| Formula | Theory | Remark | Binding energy of the free neutral atom to the sheet (positive if bound) [eV] |
|---|---|---|---|
| molybdenum interstitial embedded in the layer of an unsupported 2H-MoS2 monolayer | r2SCAN+rVV10 | the same atoms are lower as another defect; not checked against measurements | 1.68 |
| Cr adatom on free-standing monolayer 2H-WS2 | rev-vdW-DF2 | not checked against measurements | 1.09 |
| interstitial H inside the layer in free-standing monolayer 2H-WSe2 | HSE06 hybrid DFT | not checked against measurements | 0.82 |